Calculated properties

Q: What does PBEsol give for Nb_5/m-HfO2(-111) (clean surface) (lowest form found, unreacted with the surface) (remark: the same calculation in r2SCAN+rVV10 missed its lab check; the program warned about an electronic state)?
A: The binding energy per atom against free atoms (positive if bound) is 5.71 eV.

Task: estimate the rev-vdW-DF2//r²SCAN+rVV10 result for the reaction O-Al(iBu)2* + H2O → O-Al(iBu)(OH)* + isobutane (co-reactant's ligand exchange; following O-H* + Al(iBu)3 → O-Al(iBu)2* + isobutane; the grafted Al is bonded to one O and one OH of the surface) on α-cristobalite SiO2(101) with a single-silanol surface concentration of 4.9 × 10¹⁴ cm⁻² (1.63 nm² cell) (remark: not checked against measurements; includes a rearrangement of the surface).
Answer: adsorption energy before reaction (negative if bound) -0.84 eV

Task: estimate the r²SCAN on HSE06 geometries result for the complex formed by Li in an interstitial position and a lattice vacancy (Li_i–V_Si) in Si-I (charge +1, spin 1, about C3v symmetry, nucleus: Si with 4 Si at 2.36 to 2.37 Å, 3.69 Å from the atom with the most spin, mean of 3 alike).
Answer: net spin on the atom (in its Voronoi cell) 0.036 electrons

Q: What does LDA on r²SCAN+rVV10 geometries give for a free-standing (101) film of 8 cation layers cut from polar orthorhombic (Pca21) ZrO2 (polar axis c, with 1 × (O replaced by 2 Cl) on each face per 37 Å² cell, faces named by its polarization as cut) (remark: not checked against measurements; the film left that phase as it relaxed, and what it became depends on the search; the bare film is only metastable)?
A: The energy change from the bare film (per O replaced by 2 Cl, taking up HCl and giving off H2O, negative if favorable) is -3.297 eV.

Q: What does HSE06 give for the complex formed by a Mg atom occupying a Si lattice site and a Ga atom occupying a Si lattice site (MgSi–GaSi) in 4H-SiC in P6_3mc, no. 186 (4H polytype, charge 0, spin 3/2, on the hexagonal site of Si and the quasi-cubic site of Si, about Cs symmetry, nucleus: Si with 4 C at 1.82 to 1.89 Å, 1.82 Å from the atom with the most spin, mean of 2 alike) (remark: the isotropic part lacks core polarization)?
A: The isotropic ²⁹Si hyperfine coupling a is 10.7 MHz and the axial ²⁹Si hyperfine coupling b (A∥ = a + 2b) is -0.36 MHz.

Task: estimate the r2SCAN result for an O atom (bonded to 2 Ga and 1 Zn; 2.93 Å from the defect) at an O vacancy holding two H (charge 0; as two H on metals; the missing O was bonded to 3 Ga; nearest metals Ga at 2.1 Å, Ga at 2.3 Å, Ga at 2.9 Å, Zn at 3.0 Å and Ga at 3.2 Å) in non-crystalline In–Ga–Zn oxide with [In]:[Ga]:[Zn] = 1:4:1 (remark: not checked against measurements; a learned potential made the glass; includes a lasting rearrangement of the glass; with the core hole its sign may differ).
Answer: initial-state O 1s binding-energy shift (relative to its element's mean in the defect-free film) -0.15 eV and initial-state O 1s binding-energy shift (relative to the same atom without the defect) -0.10 eV

Task: estimate the HSE06 at r²SCAN's lattice result for the complex formed by a vacancy on the Al sublattice and a B atom occupying an Al lattice site (VAl–BAl) in w-AlN (charge -3, C1 symmetry) (remark: the structure may be metastable in r2SCAN).
Answer: bond length B-N (the shortest at the defect) 1.511 Å

Task: estimate the r²SCAN+rVV10 result for the band of the C-O stretch of CO bonded to Ru (the higher in wavenumber of 2 such; one mode per cell) at the reacting site after the step Ru(chd)(CO)3 → Ru(chd)(CO)2* + CO (chd = 1,3-cyclohexadiene) on surface-hydroxylated α-Al2O3(0001) with bridge-bonded OH at an areal density of 15.3 nm⁻² (1.4 nm² cell) (remark: the product may have lower forms).
Answer: mean length of the stretching bonds 1.158 Å and Cartesian force constant between the bond's two atoms (along the bond) 94.4 eV/Å²